Crystal  Space group  System  Method  Valence band maximum below the vacuum level [eV]
9R-BaRuO3  R-3m  (10-14) surface, ending in half a plane of O over Ru, from the bulk band edges  hybrid DFT (HSE06)  5.00
BaPt<sub>2</sub>S<sub>3</sub>  P4<sub>1</sub>2<sub>1</sub>2, tetragonal  (101) face, a half layer of Pt termination above Ba, from the bulk band edges  hybrid DFT (HSE06)  4.32
Bi<sub>6</sub>MgO<sub>8</sub>(SO<sub>4</sub>)<sub>2</sub>  C2, monoclinic  (100) face, O termination above O, from the bulk band edges  hybrid DFT (HSE06)  6.53
AgCrF<sub>4</sub>  P2<sub>1</sub>/c, monoclinic  (10-1) face, F termination above F and AgCr, from the bulk band edges  r2SCAN+U  6.47